{"formula": "TiNb₂CN₂", "sg": "I4/mmm", "xc": "DFT (LDA)", "density of states within about 0.2 eV of the Fermi level [states/eV per atom]": 0.352}
{"formula": "scandium diboride", "sg": "P6/mmm", "case": "lattice parameters set to AlB₂ values", "xc": "DFT-PBEsol", "density of states within about 0.2 eV of the Fermi level [states/eV per atom]": 0.277, "mean Fermi velocity [10⁵ m/s]": 6.416, "shear modulus (Hill average) [GPa]": 280.6, "Young's modulus (Hill average) [GPa]": 659.0, "elastic constant C11 [GPa]": 735.1, "elastic constant C12 [GPa]": 121.5}
{"formula": "intermetallic MgCu₂Ga", "sg": "P4/mmm", "case": "sheared by +2.4% between the [100] and [001] axes", "xc": "DFT (r2SCAN)", "density of states within about 0.2 eV of the Fermi level [states/eV per atom]": 0.256, "mean Fermi velocity [10⁵ m/s]": 11.12, "energy relative to the unstrained cell [meV/atom]": 1.607, "shear stress [GPa]": 1.557}
{"formula": "intermetallic RhPt₂Zn", "sg": "Cmmm", "case": "biaxial ε_∥ = -3%, (001) plane", "xc": "DFT (r2SCAN)", "density of states within about 0.2 eV of the Fermi level [states/eV per atom]": 0.758, "mean Fermi velocity [10⁵ m/s]": 5.015, "energy relative to the unstrained cell [meV/atom]": 35.26, "mean in-plane stress, positive in tension [GPa]": -12.32}
{"formula": "intermetallic Mg₃AgCu₂", "sg": "P4/mmm", "xc": "hybrid DFT (HSE06)", "density of states within about 0.2 eV of the Fermi level [states/eV per atom]": 0.287}
{"formula": "Ta5Pt", "sg": "C2/m", "xc": "DFT-PBEsol", "density of states within about 0.2 eV of the Fermi level [states/eV per atom]": 0.655, "shear modulus (Hill average) [GPa]": 82.08, "Young's modulus (Hill average) [GPa]": 220.1, "Poisson's ratio (Hill average)": 0.341, "longitudinal speed of sound in a polycrystal [km/s]": 4.372, "transverse speed of sound in a polycrystal [km/s]": 2.150}
{"formula": "alpha′-Ag₃In", "case": "sheared by +3.38% between the [001] and [110] axes", "xc": "DFT (LDA)", "density of states within about 0.2 eV of the Fermi level [states/eV per atom]": 0.284, "mean Fermi velocity [10⁵ m/s]": 12.41, "shear stress [GPa]": 1.110}
{"formula": "intermetallic MgZrIrMn", "sg": "F4̄3m", "xc": "DFT-PBEsol", "density of states within about 0.2 eV of the Fermi level [states/eV per atom]": 1.156, "mean Fermi velocity [10⁵ m/s]": 2.367, "spin polarisation near the Fermi level [%]": -55.14, "shear modulus (Hill average) [GPa]": 43.95, "Young's modulus (Hill average) [GPa]": 118.1, "elastic constant C11 [GPa]": 146.4}
{"formula": "MgZrCuZn", "sg": "F-43m", "xc": "DFT (LDA)", "density of states within about 0.2 eV of the Fermi level [states/eV per atom]": 0.399, "mean Fermi velocity [10⁵ m/s]": 6.101}
{"formula": "intermetallic La₂Pt₄ZnAg₃", "sg": "C222", "case": "biaxial ε_∥ = -1%, (100) plane", "xc": "optB86b-vdW", "density of states within about 0.2 eV of the Fermi level [states/eV per atom]": 0.382}
{"formula": "intermetallic Fe₅In", "sg": "P3̄m1", "xc": "SOGGA11", "density of states within about 0.2 eV of the Fermi level [states/eV per atom]": 0.768, "spin polarisation near the Fermi level [%]": -23.46, "largest spin moment on one atom [μB]": 2.517}
{"formula": "Au4TeSe5", "sg": "I4/m", "xc": "hybrid DFT (HSE06)", "density of states within about 0.2 eV of the Fermi level [states/eV per atom]": 0.350}
{"formula": "ScPtPd2", "sg": "P4/mmm", "case": "at 15 GPa", "xc": "WC+SOC", "density of states within about 0.2 eV of the Fermi level [states/eV per atom]": 0.709, "mean Fermi velocity [10⁵ m/s]": 3.645}
{"formula": "intermetallic Sc₂HfCu₂", "sg": "P3̄m1", "xc": "TM", "density of states within about 0.2 eV of the Fermi level [states/eV per atom]": 1.125}
{"formula": "intermetallic TaRhNi₄", "sg": "F4̄3m", "case": "biaxial ε_∥ = +0.75%, (001) plane", "xc": "DFT-PBEsol", "density of states within about 0.2 eV of the Fermi level [states/eV per atom]": 1.136, "energy relative to the unstrained cell [meV/atom]": 1.871, "mean in-plane stress, positive in tension [GPa]": 3.255}
{"formula": "intermetallic Fe₇Pd", "sg": "R3̄m", "xc": "DFT (LDA)", "density of states within about 0.2 eV of the Fermi level [states/eV per atom]": 1.112, "spin polarisation near the Fermi level [%]": -23.50, "largest spin moment on one atom [μB]": 2.645}
{"formula": "B1 vanadium carbide", "case": "sheared by +2.25% between the [110] and [001] axes", "xc": "DFT (LDA)", "density of states within about 0.2 eV of the Fermi level [states/eV per atom]": 0.547, "mean Fermi velocity [10⁵ m/s]": 4.764}
{"formula": "intermetallic TaMoIrPt", "sg": "Pmmm", "xc": "DFT-PBEsol", "density of states within about 0.2 eV of the Fermi level [states/eV per atom]": 0.504, "mean Fermi velocity [10⁵ m/s]": 6.389, "shear modulus (Hill average) [GPa]": 167.9, "Young's modulus (Hill average) [GPa]": 425.9, "Drude plasma energy (mean over directions) [eV]": 6.363, "resistivity times mean free path, ρλ (mean over directions) [10⁻¹⁶ Ω m²]": 8.819}
{"formula": "intermetallic CaSn₂", "sg": "Cmcm", "xc": "MS0", "remark": "doubtful", "density of states within about 0.2 eV of the Fermi level [states/eV per atom]": 0.591}
{"formula": "aluminum niobium carbide (AlNb₂C₂)", "sg": "Immm", "case": "lattice parameters set to ZrNb₂C₂ values", "xc": "HSEsol+SOC", "density of states within about 0.2 eV of the Fermi level [states/eV per atom]": 0.363}
{"formula": "calcium yttrium telluride (CaY₂Te₃)", "sg": "P3̄m1", "xc": "vdW-DF-C09", "density of states within about 0.2 eV of the Fermi level [states/eV per atom]": 0.385}
{"formula": "TaPt2", "sg": "I4/mmm", "xc": "GAM", "density of states within about 0.2 eV of the Fermi level [states/eV per atom]": 0.451, "mean Fermi velocity [10⁵ m/s]": 4.579, "Drude plasma energy (mean over directions) [eV]": 4.194, "Drude plasma energy (in the basal plane) [eV]": 4.417, "Drude plasma energy (along c) [eV]": 3.709, "resistivity times mean free path, ρλ (mean over directions) [10⁻¹⁶ Ω m²]": 14.82}
{"formula": "MgRh2Zn", "sg": "Fm-3m", "xc": "WC", "density of states within about 0.2 eV of the Fermi level [states/eV per atom]": 0.792, "mean Fermi velocity [10⁵ m/s]": 4.728}
{"formula": "strontium gold silver germanide (SrAu₂AgGe)", "sg": "Imm2", "xc": "rVV10", "density of states within about 0.2 eV of the Fermi level [states/eV per atom]": 0.457}